Simulation summary

r²SCAN+rVV10 predicts that the band of the symmetric Si-O stretch of O bonded to C and Si (mixed with the motion of the slab's own bonds; the lower in wavenumber of 2 such; one mode per cell) at the reacting site after the step O-H* + SiPh(OMe)3 → O-SiPh(OMe)2* + MeOH on SiO2(101) (α-cristobalite, 4.9 single silanols/nm²) (supercell cross-section 1.6 nm²) (remark: such values missed their lab check in r2SCAN+rVV10; the product may have lower forms; less sure, as it couples to atoms that were held) has an ω_harm of 656 cm^-1.

HSE06 (partly with r²SCAN force constants) + T-matrix and Boltzmann transport predicts that Mg on C's site in 3C-SiC in F-43m (charge +4, Mg relaxed off the site, like an interstitial beside a vacancy, no free-carrier scattering, 1e20 defects/cm³) (remark: the same calculation in r2SCAN missed its lab check on dopants that give free carriers; the defect's scattering is probably a little low; from a small supercell, whose images affect the defect strongly) has an average phonon-defect relaxation rate 1/τ at 2 THz, force-constant change only of 0.98 ns⁻¹, an average phonon-defect relaxation rate 1/τ at 3 THz, force-constant change only of 10 ns⁻¹, an average phonon-defect relaxation rate 1/τ at 4 THz, force-constant change only of 230 ns⁻¹, an average phonon-defect relaxation rate 1/τ at 6 THz, force-constant change only of 130 ns⁻¹, an average phonon-defect relaxation rate 1/τ at 8 THz, force-constant change only of 160 ns⁻¹ and an average phonon-defect relaxation rate 1/τ at 12 THz, force-constant change only of 150 ns⁻¹.

r2SCAN predicts that an O atom (bonded to 3 In and 1 Ga; 2.96 Å from the defect) at an O vacancy holding two H (charge +2; as one H on metal and a hydroxyl; the missing O was bonded to 3 In and 1 Zn; nearest metals Zn at 1.8 Å, In at 2.1 Å, In at 2.4 Å, In at 2.4 Å and Ga at 3.8 Å) in a-In–Ga–Zn–O with cation ratio In:Ga:Zn = 2:1:1 (remark: not checked against measurements; a learned potential made the glass; without the cell's charged background, about 0.2 eV higher per unit of positive charge; with the core hole its sign may differ) has an O 1s binding energy shift without final-state effects, relative to the O average in the defect-free film of 0.57 eV and an initial-state ΔBE(O 1s) vs. the same atom without the defect of 0.35 eV.

scalar-relativistic Hartree-Fock predicts that the isolated neutral Fe–Ge diatomic system (head-on approach along the lowest potential curve found, at the stated c.m. energy) (remark: not checked against measurements) has a distance of closest approach at 1 eV of 1.970 angstrom, a distance of closest approach at 3 eV of 1.810 angstrom, a distance of closest approach at 10 eV of 1.555 angstrom, a distance of closest approach at 30 eV of 1.280 angstrom, a distance of closest approach at 100 eV of 1.009 angstrom and a distance of closest approach at 300 eV of 0.776 angstrom.